Calculated properties

According to rev-vdW-DF2, N loss from TaNI3* to give TaI3* and N* on N-terminated ε-TaN(10-11) has a Ta-N distance in the transition state (breaking bond) of 3.18 Å, a magnitude of the transition state's imaginary frequency (rigid slab) of 32 cm-1, a net Bader charge on the adsorbate in the transition state of -1.32 e and a zero-point correction to the forward barrier of -0.03 eV.